Computed values

Crystal	System	Method	Remark	Initial-state O 1s binding-energy shift from the perfect crystal (one atom 0.9 Å from the defect's centre) [eV]	Initial-state O 1s binding-energy shift from the perfect crystal (one atom 2.2 Å from the defect's centre, the lower in value of 2 sorts there) [eV]	Initial-state O 1s binding-energy shift from the perfect crystal (one atom 2.2 Å from the defect's centre, the higher in value of 2 sorts there) [eV]	Initial-state O 1s binding-energy shift from the perfect crystal (one atom 2.4 Å from the defect's centre) [eV]	Initial-state O 1s binding-energy shift from the perfect crystal (one atom 2.7 Å from the defect's centre) [eV]	Initial-state O 1s binding-energy shift from the perfect crystal (one atom 2.8 Å from the defect's centre) [eV]
m-hafnium(IV) oxide	Ta–Zr defect pair (TaHf–ZrHf), net charge +1 e	r2SCAN meta-GGA	such values missed their lab check	0.52	0.21	0.63	0.21	0.20	0.29